DFT results

Task: estimate the r2SCAN+rVV10 result for stannite Cu2HgGeTe4 in I-42m.
Answer: worst-axis ρ0λ 767 ×10⁻¹⁶ Ω m²

Q: What does r2SCAN+rVV10 give for YRhBi2 in I4/mmm?
A: The worst-axis ρ0λ is 26.8 ×10⁻¹⁶ Ω m² and the spin polarization P of the electric current is 7 %.

Q: What does r2SCAN meta-GGA give for MgSn5 in C2/m?
A: The worst-axis ρ0λ is 11.5 ×10⁻¹⁶ Ω m².

Task: estimate the r2SCAN meta-GGA result for CrFe2Ni9 in P4/mmm.
Answer: worst-axis ρ0λ 12.7 ×10⁻¹⁶ Ω m² and spin polarization P of the electric current 30 %

Q: What does r2SCAN meta-GGA give for SrMgAgGa2 in Imm2?
A: The worst-axis ρ0λ is 15.2 ×10⁻¹⁶ Ω m².

Q: What does r2SCAN meta-GGA give for VNi2Al3 in P4/mmm?
A: The worst-axis ρ0λ is 33.8 ×10⁻¹⁶ Ω m².

Q: What does r2SCAN meta-GGA give for BaCuS2 in P4/nmm?
A: The worst-axis ρ0λ is 69.5 ×10⁻¹⁶ Ω m².

Task: estimate the r2SCAN meta-GGA result for Mg2AgGa7 in P-4m2.
Answer: worst-axis ρ0λ 32.5 ×10⁻¹⁶ Ω m²